Task: estimate the binary-encounter-Bethe (BEB) theory on G0W0 levels//ωB97X-D3(BJ) result for gaseous B(OEt)3 (name: triethoxyborane (TEB)) (remark: not checked against measurements).
Answer: incident electron energy at maximum ionization cross section 80 eV

Q: What does binary-encounter-Bethe (BEB) theory on G0W0 levels//ωB97X-D3(BJ) give for gaseous InMe(SMe) (name: (methanethiolato)(methyl)indium) (remark: not checked against measurements)?
A: The incident electron energy at maximum ionization cross section is 66 eV.

Task: estimate the binary-encounter-Bethe (BEB) theory on G0W0 levels//ωB97X-D3(BJ) result for gaseous Se(NMe2) (name: (dimethylamido)selenium) (remark: not checked against measurements).
Answer: incident electron energy at maximum ionization cross section 66 eV